Simulation summary

At the HSE06 level, the As_N-Be_Ga complex in GaN (remark: As_N–Be_Ga can rearrange into a lower defect) shows a total spin moment for q = +2 of 1 μ_B, a total spin moment for q = +1 of 0 μ_B, a total spin moment for q = 0 of 1 μ_B and a total spin moment for q = -1 of 0 μ_B.
According to HSE06, Sr on Hf's site in HfO2 (Pca21) (remark: the host may rearrange around Sr_Hf(+1)) has a total spin moment for q = +1 of 1 μ_B.
At the HSE06 level, a S_O center in cubic In2O3 (remark: the host may rearrange around S_O(+6); S_O(+6) may not be converged) shows a total spin moment for q = +6 of 0 μ_B.
According to HSE06, the C_Si-F_i complex in quartz (SiO2) (P3221, no. 154) (remark: C_Si–F_i(0) can rearrange into a lower defect; C_Si–F_i can rearrange into a lower defect) has a total spin moment for q = 0 of 1 μ_B.